crystal & space group & theory & volume per atom [Å^3/atom] \\
\hline
Hf₃Zr₂S₆Te₄ & No. 8 & rVV10 & 26.7 \\
OsOBrCl & No. 15 & rev-vdW-DF2 & 19.9 \\